DFT results

Compound & Symmetry & Functional & Remark & Heat of formation [eV atom⁻¹] \\
\hline
LiSnAs & P63mc & PET-MAD-S 1.6 (machine-learned potential) & - & -0.19 \\
tetragonal CdZr$_2$ & I4/mmm & BLYP & - & -0.11 \\
rhombohedral Al$_4$As$_3$GaSb$_2$ & R3m & r²SCAN & - & -0.42 \\
trigonal AlIO$_6$Ra & P312 & LDA & - & -2.22 \\
tetragonal AsOScZn & P4/nmm & LAK & doubtful: it includes the strain energy of another functional's geometry & -1.80 \\
alpha-N$_2$SZr$_2$ & - & PET-OMAD-S (machine-learned potential) & - & -1.86 \\
trigonal BePb$_2$SSe$_2$ & P$\bar{3}$m1 & PET-OMAD-S (machine-learned potential) & - & -0.41 \\
Co4Al3Ge & P4/mmm & PET-OMat-S (machine-learned potential) & - & -0.47 \\